Computed values

[r2SCAN+U] monoclinic CoRuO₃ (cobalt ruthenium oxide) [C2/m, no. 12]: density = 5.94 g/cm³, energy above competing phases = 291 meV/atom, states at Fermi level = 0.35 per eV per atom
[DFT (r2SCAN)] orthorhombic CaF₂ (calcium fluoride) [Fddd, no. 70]: density = 3.31 g/cm³, cohesive energy = 5.21 eV/atom; vs measured: CaF2 (Fm-3m): cohesive energy = 1548 kJ/mol; CaF2 (fluorspar, Fm-3m): density = 3.1 g/cm³ (approximate, natural mineral)
[DFT (r2SCAN)] cubic Ir-Cu compound Ir₃Cu₅ [P4₁32, no. 213]: density = 14.61 g/cm³, energy above competing phases = 18 meV/atom, cohesive energy = 5.09 eV/atom, states at Fermi level = 0.46 per eV per atom
[DFT (r2SCAN)] Ba2TaMoO6 [Fm-3m]: density = 7.80 g/cm³, cohesive energy = 6.46 eV/atom
[DFT (r2SCAN)] tetragonal Mg₂SiO₄ [I4̄2d, no. 122]: density = 3.02 g/cm³, energy above competing phases = 59 meV/atom, cohesive energy = 5.80 eV/atom; vs measured: Mg2SiO4 (forsterite, Pnma): density = 3.222 g/cm³ (298 K, specific gravity)
[DFT (r2SCAN)] monoclinic MnGeSi₂N₅ [C2/m, no. 12]: density = 4.20 g/cm³, energy above competing phases = 147 meV/atom, cohesive energy = 5.19 eV/atom
[DFT (PBEsol)] rhombohedral ZnBe₃Mo₄N₈ (zinc beryllium molybdenum nitride) [R3m, no. 160]: density = 6.70 g/cm³, energy above competing phases = 39 meV/atom
[DFT (r2SCAN)] orthorhombic VTlH (vanadium thallium hydride) [Pmm2, no. 25]: density = 9.25 g/cm³, energy above competing phases = 44 meV/atom, cohesive energy = 3.17 eV/atom, states at Fermi level = 0.27 per eV per atom
[DFT (r2SCAN)] orthorhombic GaMo₃N₅ (gallium molybdenum nitride) [Cmcm, no. 63]: density = 7.60 g/cm³, energy above competing phases = 125 meV/atom, cohesive energy = 5.31 eV/atom, states at Fermi level = 0.07 per eV per atom
[r2SCAN+rVV10] Pt3CTe [I4/mmm]: density = 14.00 g/cm³, energy above competing phases = 556 meV/atom, cohesive energy = 5.31 eV/atom, states at Fermi level = 0.54 per eV per atom
[r2SCAN+rVV10] monoclinic Fr₃NaPt₂BiSb₃ [Pm, no. 6]: density = 7.16 g/cm³, energy above competing phases = 55 meV/atom
[DFT (r2SCAN)] tetragonal Ti-Cr-In compound TiCr₂In [P4mm, no. 99]: density = 6.78 g/cm³, energy above competing phases = 78 meV/atom, cohesive energy = 3.57 eV/atom, states at Fermi level = 0.29 per eV per atom
[r2SCAN+U] orthorhombic Ni₂FeO₂(BO₃) [Cmcm, no. 63]: density = 5.18 g/cm³; vs measured: Ni2FeO2(BO3) (bonaccordite, Pbam): density = 5.19 g/cm³ (calculated from X-ray cell)
[DFT (r2SCAN)] BaGe2NbN5 [Pna21]: density = 5.34 g/cm³, energy above competing phases = 10 meV/atom, cohesive energy = 5.17 eV/atom
[r2SCAN+rVV10] tetragonal Cu₂ZrO₄ (copper zirconium oxide) [I4₁/a, no. 88]: density = 6.64 g/cm³, energy above competing phases = 28 meV/atom, cohesive energy = 5.72 eV/atom
[DFT (r2SCAN)] rhombohedral MoN₁₂ (molybdenum nitride) [R3̄, no. 148]: density = 1.89 g/cm³, cohesive energy = 4.89 eV/atom
[r2SCAN+rVV10] rhombohedral Co₂NbMoS₆ (cobalt niobium molybdenum sulfide) [R3̄m, no. 166]: density = 5.05 g/cm³, cohesive energy = 4.98 eV/atom, states at Fermi level = 0.177 per eV per atom
[DFT (r2SCAN)] tetragonal FeAlSi (iron aluminum silicide) [P4/nmm, no. 129]: density = 4.69 g/cm³, energy above competing phases = 100 meV/atom, cohesive energy = 4.48 eV/atom, states at Fermi level = 0.21 per eV per atom
[DFT (r2SCAN)] TiSnO4 [Cmmm]: density = 5.67 g/cm³, energy above competing phases = 25 meV/atom, cohesive energy = 5.79 eV/atom
[r2SCAN+U+rVV10] monoclinic Rb₇Mn₂I₁₁ (rubidium manganese iodide) [Cc, no. 9]: density = 3.76 g/cm³, energy above competing phases = 30 meV/atom
[DFT (r2SCAN)] ZrSnSiO6 [C2/m]: density = 5.47 g/cm³, energy above competing phases = 41 meV/atom, cohesive energy = 6.27 eV/atom
[DFT (r2SCAN)] tetragonal YAuF₆ (yttrium gold fluoride) [P4/ncc, no. 130]: density = 6.12 g/cm³, energy above competing phases = 18 meV/atom, cohesive energy = 4.42 eV/atom
[hybrid DFT (HSE06)] hexagonal Li₆Tc₃N₆HF₂ [P6₃/mcm, no. 193]: density = 4.96 g/cm³, energy above competing phases = 22 meV/atom
[r2SCAN+U] orthorhombic Gd₂Ni₂O₅ (gadolinium nickel oxide) [Pnma, no. 62]: density = 7.45 g/cm³, energy above competing phases = 124 meV/atom